Compound	Functional	Shortest adsorbate-to-substrate Zr–Al bond distance [angstrom]	Shortest bond between an Zr atom of the adsorbate and an Zr atom of the surface [angstrom]	Shortest adsorbate-to-substrate C–Al bond distance [angstrom]	Shortest adsorbate-to-substrate Cl–Al bond distance [angstrom]	Longest zirconium-carbon bond length in the adsorbate [angstrom]	Longest carbon-carbon bond length in the adsorbate [angstrom]
Zr(cyclo[CCHCHCHCH])Cl3 adsorbed on Al-terminated D023-ZrAl3(110)	rev-vdW-DF2	2.94	3.24	2.15	2.33	2.70	1.45